DFT results

rhombohedral ordered In₀.₅Ga₀.₅Se (R3m), two-dimensional crystal, 2 layers / PBE+D3(BJ) / average nearest-neighbour interatomic distance 2.573 Å / thickness t measured between outermost atomic centres 13.28 Å / mean spacing of neighbouring layers 8.157 Å
TiSi, (100) film, about 13 Å thick, with C for the outermost Si / GGA-PBEsol / average nearest-neighbour interatomic distance 2.288 Å / thickness t measured between outermost atomic centres 11.01 Å / nearest-neighbour distance from a substitution site to the rest of the slab 2.051 Å
hexagonal InP (indium phosphide) (P6₃/mmc), (101̄0) facet, 10.1 Å film / GGA-PBE / average nearest-neighbour interatomic distance 2.753 Å / film thickness measured between the outermost atomic centers 9.063 Å / separation of the closest pair of atoms 2.734 Å
SbGaSe2Te (R3m), sheet, 1 layer / PBE+D3(BJ) / average nearest-neighbour interatomic distance 2.764 Å / thickness t measured between outermost atomic centres 6.621 Å / lattice constant a 3.928 Å
NbRh, (110) film, about 8 Å thick, with Ir for the outermost Rh / GGA-PBEsol / average nearest-neighbour interatomic distance 2.730 Å / thickness t measured between outermost atomic centres 6.125 Å / nearest-neighbour distance from a substitution site to the rest of the slab 2.693 Å
rhombohedral RhCo₄Ni₂(112̄0) (R3m), 3.8 Å film / GGA-PBE / average nearest-neighbour interatomic distance 2.352 Å / film thickness measured between the outermost atomic centers 2.609 Å / separation of the closest pair of atoms 2.237 Å
trigonal Ga₂NP(112̄0) (P3m1), 3.5 Å film / GGA-PBEsol / average nearest-neighbour interatomic distance 1.941 Å / film thickness measured between the outermost atomic centers 2.730 Å / separation of the closest pair of atoms 1.824 Å
monoclinic HfSnO₄(001) (P2₁/c), 5.3 Å film / r²SCAN / average nearest-neighbour interatomic distance 1.969 Å / film thickness measured between the outermost atomic centers 4.261 Å / separation of the closest pair of atoms 1.938 Å
β-gallium(III) oxide(110) (C2/m), 6.0 Å film / GGA-PBE / average nearest-neighbour interatomic distance 1.856 Å / film thickness measured between the outermost atomic centers 5.247 Å / separation of the closest pair of atoms 1.796 Å
trigonal PtSb₂ (platinum diantimonide) (P3̄m1), (112̄0) facet, 7.9 Å film / GGA-PBEsol / average nearest-neighbour interatomic distance 2.615 Å / film thickness measured between the outermost atomic centers 5.873 Å / separation of the closest pair of atoms 2.593 Å
MnGaSn (P4/nmm), (100) surface, 8.1 Å film / DFT-LDA / average nearest-neighbour interatomic distance 2.508 Å / film thickness measured between the outermost atomic centers 6.563 Å / separation of the closest pair of atoms 2.413 Å
hexagonal Re₃Ni(0001) (P6₃/mmc), 8.7 Å film / GGA-PBE / average nearest-neighbour interatomic distance 2.590 Å / film thickness measured between the outermost atomic centers 6.495 Å / separation of the closest pair of atoms 2.567 Å
InGaAlAs3 (P3m1), (11-20) surface, 8.3 Å film / GGA-PBE / average nearest-neighbour interatomic distance 2.499 Å / film thickness measured between the outermost atomic centers 7.167 Å / separation of the closest pair of atoms 2.458 Å
LiAuAsCl (Pmmn), (010) surface, 9.5 Å film / GGA-PBEsol / average nearest-neighbour interatomic distance 2.451 Å / film thickness measured between the outermost atomic centers 7.676 Å / separation of the closest pair of atoms 2.404 Å
orthorhombic ScZr₃Si₄(100) (Imm2), 5.7 Å film / GGA-PBE / average nearest-neighbour interatomic distance 2.563 Å / film thickness measured between the outermost atomic centers 4.036 Å / separation of the closest pair of atoms 2.388 Å
perovskite lanthanum rhodate(100), 8.6 Å film / DFT-LDA / average nearest-neighbour interatomic distance 2.059 Å / film thickness measured between the outermost atomic centers 7.655 Å / separation of the closest pair of atoms 1.948 Å
rhombohedral In₂CuIrSn₂(112̄0) (R3̄m), 4.5 Å film / DFT-LDA / average nearest-neighbour interatomic distance 2.653 Å / film thickness measured between the outermost atomic centers 2.291 Å / separation of the closest pair of atoms 2.609 Å
monoclinic InGaO3 (C2/m), (100) surface, 19.1 Å film / GGA-PBEsol / average nearest-neighbour interatomic distance 1.905 Å / film thickness measured between the outermost atomic centers 16.99 Å / separation of the closest pair of atoms 1.822 Å
ScLuO₃, (001) thin film, about 12 Å thick (on the ordered crystal's own axes), with S for the outermost O / GGA-PBE / average nearest-neighbour interatomic distance 2.159 Å / thickness t measured between outermost atomic centres 11.85 Å / nearest-neighbour distance from a substitution site to the rest of the slab 2.452 Å
MgS (magnesium sulfide), (001) thin film, about 10 Å thick, with Sr for the outermost Mg / GGA-PBEsol / average nearest-neighbour interatomic distance 2.600 Å / nearest-neighbour distance from a substitution site to the rest of the slab 2.606 Å
rhombohedral ordered AlP₀.₅As₀.₅(112̄0) (R3m), 9.9 Å film / GGA-PBEsol / average nearest-neighbour interatomic distance 2.371 Å / film thickness measured between the outermost atomic centers 8.494 Å / separation of the closest pair of atoms 2.323 Å
GaP (gallium phosphide), (110) facet, 11.5 Å film / GGA-PBEsol / average nearest-neighbour interatomic distance 2.338 Å / film thickness measured between the outermost atomic centers 10.05 Å / separation of the closest pair of atoms 2.321 Å
GeSiO4 (Pc), (010) surface, 15.3 Å film / GGA-PBEsol / average nearest-neighbour interatomic distance 1.642 Å / film thickness measured between the outermost atomic centers 13.23 Å / separation of the closest pair of atoms 1.536 Å
NiAs-type MoN (P63/mmc), (10-10) surface, 5.0 Å film / GGA-PBEsol / average nearest-neighbour interatomic distance 2.065 Å / film thickness measured between the outermost atomic centers 3.631 Å / separation of the closest pair of atoms 2.065 Å